Heusler Co2MnGa (Fm-3m), (110) surface, 8.0 Å film
functional: r²SCAN
DOS within ~0.2 eV of EF: 0.748 states/eV per atom
spin polarisation in the vicinity of the Fermi level: -30.44 %
largest single-site spin moment (m_max): 3.574 μ_B

tetragonal CeCo2Ge2 (I4/mmm, #139)
functional: GGA-PBEsol
remark: doubtful
DOS within ~0.2 eV of EF: 1.340 states/eV per atom
spin polarisation in the vicinity of the Fermi level: 10.12 %

CrCo5Ga4 (P4/mmm)
functional: r²SCAN
DOS within ~0.2 eV of EF: 0.422 states/eV per atom
spin polarisation in the vicinity of the Fermi level: 37.04 %
largest single-site spin moment (m_max): 1.621 μ_B

Sr6GeN2 (C2/m), (010) surface, 10.5 Å film
functional: r²SCAN
DOS within ~0.2 eV of EF: 0.494 states/eV per atom

orthorhombic NbW2Mo4 (Fmmm, #69)
functional: BEEF-vdW
DOS within ~0.2 eV of EF: 0.487 states/eV per atom

rhombohedral Zr2TaSe6 (R-3, #148), two-dimensional (2D) nanosheet, 2L
functional: HISS+SOC
remark: doubtful: the average over energy may be far from the value at the Fermi level itself, and can even change the other way
DOS within ~0.2 eV of EF: 0.326 states/eV per atom

rhombohedral SrMgAuAg (11-20) surface (R3m, #160), 11.7 Å slab
functional: GGA-PBEsol
DOS within ~0.2 eV of EF: 0.399 states/eV per atom

monoclinic TiNb10 (001) surface (C2/m, #12), 18.5 Å slab
functional: GGA-PBEsol
DOS within ~0.2 eV of EF: 1.450 states/eV per atom

tetragonal Ta5Nb4Pd (P4/mmm, #123)
functional: GGA-PBEsol
DOS within ~0.2 eV of EF: 1.054 states/eV per atom
G_VRH: 54.15 GPa
Hill-averaged Young's modulus: 149.0 GPa
C11: 283.0 GPa
C12: 166.6 GPa
C13: 156.2 GPa

tetragonal Hf4FeSi (101) surface (P4/mcc, #124), 4.1 Å slab
functional: r²SCAN
DOS within ~0.2 eV of EF: 0.952 states/eV per atom

tetragonal MnRh5In4 (110) surface (P4/mmm, #123), 4.5 Å slab
functional: HSE
DOS within ~0.2 eV of EF: 0.327 states/eV per atom
spin polarisation in the vicinity of the Fermi level: 4.12 %
largest single-site spin moment (m_max): 4.277 μ_B

Ta2NbWC4 (P4mm)
functional: r²SCAN+SOC
DOS within ~0.2 eV of EF: 0.346 states/eV per atom

orthorhombic hafnium monoboride (Cmcm, #63)
functional: HISS
DOS within ~0.2 eV of EF: 0.303 states/eV per atom
mean Fermi speed: 6.957 10⁵ m/s

CaAuAs (P-6m2), (11-20) surface, 6.5 Å film
functional: rev-vdW-DF2
remark: doubtful: the k-mesh, or the interpolation on it, may be too coarse
DOS within ~0.2 eV of EF: 0.285 states/eV per atom

Ti3Nb2Ru5 (P4/mmm), (101) surface, 9.0 Å film
functional: r²SCAN
DOS within ~0.2 eV of EF: 0.699 states/eV per atom

rhombohedral BaAuGa2 (11-20) surface (R-3m, #166), 8.8 Å slab
functional: TM
DOS within ~0.2 eV of EF: 0.501 states/eV per atom